Calculated properties

α-cristobalite SiO2(101) slab bearing 4.9 single silanols (≡Si-OH) per square nanometer of surface, band of the O-H stretch of weakly hydrogen-bonded OH bonded to Si (the lower in wavenumber of 2 such; one mode per cell) at the reacting site before the step O-H* + Si(nPr)Cl3 → O-SiCl3* + C3H8, 1.6 nm² surface cell by rev-vdW-DF2 (remark: such values missed their lab check in r2SCAN+rVV10) → harmonic frequency ω 3540 1/cm